Calculated properties

DFT-LDA predicts that TiLuSi in P4/nmm, #129 (same cell size and shape as LuTiGe) has a density of states within about 0.2 eV of the Fermi energy of 0.911 states/eV per atom.
LDA (VWN) predicts that SbSO in I4/mmm, #139 (under uniaxial strain of +2% in the [110] direction) has a density of states within about 0.2 eV of the Fermi energy of 0.124 states/eV per atom.
DFT (PBEsol) gives V2Ni3 in I4/mmm a density of states within about 0.2 eV of the Fermi energy of 0.993 states/eV per atom, a VRH shear modulus G of 86.50 GPa, an aggregate Young's modulus Y (VRH) of 230.4 GPa, a stiffness matrix element C11 of 387.0 GPa, a stiffness matrix element C12 of 105.6 GPa and a stiffness matrix element C13 of 184.0 GPa.
DFT (PBEsol) predicts that rutile WO2 in P42/mnm, #136 (+1% equibiaxial strain in (100)) has a density of states within about 0.2 eV of the Fermi energy of 0.265 states/eV per atom, a polarization-averaged intraband plasma energy of 4.242 eV, a direction-averaged ρλ of 15.74 10⁻¹⁶ Ω m², a strain energy E_s of 2.534 meV/atom and an average in-plane stress (tensile positive) of 3.672 GPa.
HSE06 hybrid DFT gives AlSr2O4 in I4/mmm, #139 (remark: doubtful: the average over energy may be far from the value at the Fermi level itself, and can even change the other way) a density of states within about 0.2 eV of the Fermi energy of 0.666 states/eV per atom.
WC predicts that Rh2FeSc3 in P4/mmm, #123 has a density of states within about 0.2 eV of the Fermi energy of 0.774 states/eV per atom, a spin polarization near the Fermi level of -18.13 % and a largest single-site spin moment (m_max) of 0.150 Bohr magnetons.
r2SCAN meta-GGA gives Hg4SnSe2Te3 in R3m, #160 (same cell size and shape as SnPb4Se2Te3) a density of states within about 0.2 eV of the Fermi energy of 0.196 states/eV per atom.
DFT-LDA gives Fe2Sr2OSe2F2 in I4/mmm, #139 (P = 12 GPa) a density of states within about 0.2 eV of the Fermi energy of 0.668 states/eV per atom, a spin polarization near the Fermi level of -28.61 % and a largest single-site spin moment (m_max) of 3.035 Bohr magnetons.